DFT results

Crystal & Symmetry & Theory & Remark & Result \\
\hline
rubidium potassium aluminum fluoride RbKAl$_2$F$_8$ & No. 65 & PET-MAD-S 1.6 (machine-learned potential) & - & highest zone-centre vibration of the computed cell 669.0 cm⁻¹ \\
MgCdSeS & No. 8 & r2SCAN meta-GGA & - & highest zone-centre vibration of the computed cell 321.8 cm⁻¹ \\
half-Heusler LiZnAs & F-43m & PET-OMat-S (machine-learned potential) & - & highest zone-centre vibration of the computed cell 362.9 cm⁻¹ \\
barium strontium oxide BaSr$_3$O$_4$ & No. 221 & rigid-ion Morse (force field) & - & highest zone-centre vibration of the computed cell 443.4 cm⁻¹; energy of mixing from BaO and SrO in the Fm-3m structure 31.22 meV/atom \\
Sr3ZrTi2O9 & P-3m1 & GGA-PBEsol & - & highest zone-centre vibration of the computed cell 845.0 cm⁻¹ \\
strontium tin lead oxide Sr$_6$SnPbO$_2$ & No. 225 & PBE+D3(BJ) & - & highest zone-centre vibration of the computed cell 331.3 cm⁻¹; energy of mixing from Sr3PbO and Sr3SnO in the Pm-3m structure 0.267 meV/atom \\
SiTe$_2$ & No. 122 & GGA-PBEsol & doubtful: it relaxed to a cell whose proportions differ from the given one's by over 8% & highest zone-centre vibration of the computed cell 368.6 cm⁻¹ \\
Ba2F2ClI & P4mm & GGA-PBEsol & - & highest zone-centre vibration of the computed cell 307.6 cm⁻¹ \\
hexagonal close-packed Al & - & MEAM (force field) & - & highest zone-centre vibration of the computed cell 304.6 cm⁻¹ \\
Ga2PAs & Pmc21 & GGA-PBEsol & - & highest zone-centre vibration of the computed cell 361.4 cm⁻¹ \\
Ba2Sr2HfNbTi2O12 & P-4m2 & MACE-MPA-0 (machine-learned potential) & - & highest zone-centre vibration of the computed cell 793.4 cm⁻¹ \\
Pb3ZrHfTiO9 & Pm & MACE-MPA-0+D3(BJ) (machine-learned potential) & - & highest zone-centre vibration of the computed cell 793.5 cm⁻¹ \\
strontium zirconium tin oxide Sr$_3$Zr$_2$SnO$_9$ & No. 65 & MACE-MPA-0 (machine-learned potential) & - & highest zone-centre vibration of the computed cell 777.0 cm⁻¹ \\
silver niobium sulfide Ag$_3$NbS$_4$ & No. 215 & GGA-PBE & - & highest zone-centre vibration of the computed cell 378.8 cm⁻¹; Poisson's ratio (Hill average) 0.278; longitudinal speed of sound in a polycrystal 3.150 km/s; transverse speed of sound in a polycrystal 1.746 km/s; elastic Debye temperature 190.0 K \\
Ca$_2$In$_2$SbAs & No. 6 & GGA-PBEsol & - & highest zone-centre vibration of the computed cell 207.3 cm⁻¹ \\
gold rhenium oxide AuReO$_4$ & No. 88 & GGA-PBEsol & - & highest zone-centre vibration of the computed cell 877.8 cm⁻¹ \\
CdZn$_3$S$_2$O$_2$ & No. 38 & DFT-LDA & - & highest zone-centre vibration of the computed cell 536.5 cm⁻¹ \\
InSb-I & - & LAK & doubtful & highest zone-centre vibration of the computed cell 154.2 cm⁻¹ \\
InBiTaSbO8 & Cm & SevenNet-0+D3(BJ) (machine-learned potential) & - & highest zone-centre vibration of the computed cell 867.2 cm⁻¹ \\
beryllium zinc fluoride Be$_2$ZnF$_6$ & No. 21 & SevenNet-l3i5+D3(BJ) (machine-learned potential) & - & highest zone-centre vibration of the computed cell 846.6 cm⁻¹ \\
aluminum gallium antimonide Al$_3$GaSb$_4$ & No. 215 & PET-MAD-S 1.6 (machine-learned potential) & - & highest zone-centre vibration of the computed cell 323.1 cm⁻¹; energy of mixing from GaSb and AlSb in the F-43m structure 4.137 meV/atom \\
scandium fluoride ScF$_3$ & No. 167 & DFT-LDA & doubtful & highest zone-centre vibration of the computed cell 667.9 cm⁻¹ \\
In2SbAs & P-4m2 & PET-MAD-S 1.6 (machine-learned potential) & - & highest zone-centre vibration of the computed cell 198.4 cm⁻¹; energy of mixing from InAs and InSb in the F-43m structure 24.91 meV/atom \\
zinc blende BP & - & r2SCAN meta-GGA & - & highest zone-centre vibration of the computed cell 818.6 cm⁻¹ \\
Cd$_3$Hg$_3$S$_3$TeSe$_2$ & No. 157 & GGA-PBE & - & highest zone-centre vibration of the computed cell 244.1 cm⁻¹; energy of mixing from CdHgSSe and CdHgSTe in the P3m1 structure -0.510 meV/atom \\
Na2LiS3 & Amm2 & PET-OMat-S (machine-learned potential) & - & highest zone-centre vibration of the computed cell 483.3 cm⁻¹ \\
MgCdZn$_2$Se$_3$S & No. 8 & DFT-LDA & doubtful & highest zone-centre vibration of the computed cell 317.9 cm⁻¹ \\
barium strontium sulfide Ba$_3$SrS$_4$ & No. 221 & GGA-PBE & - & highest zone-centre vibration of the computed cell 185.9 cm⁻¹; energy of mixing from SrS and BaS in the Fm-3m structure 23.27 meV/atom \\
cubic spinel CdIn$_2$O$_4$ & - & GGA-PBE & - & highest zone-centre vibration of the computed cell 560.4 cm⁻¹ \\
Mg3CdO4 & Pm-3m & GGA-PBEsol & - & highest zone-centre vibration of the computed cell 567.9 cm⁻¹; energy of mixing from CdO and MgO in the Fm-3m structure 125.9 meV/atom \\
antiperovskite Rb$_3$AuO & No. 221 & GGA-PBEsol & - & highest zone-centre vibration of the computed cell 178.0 cm⁻¹ \\
GeTi$_2$SnO$_8$ & No. 160 & rigid-ion Morse (force field) & - & highest zone-centre vibration of the computed cell 1013 cm⁻¹ \\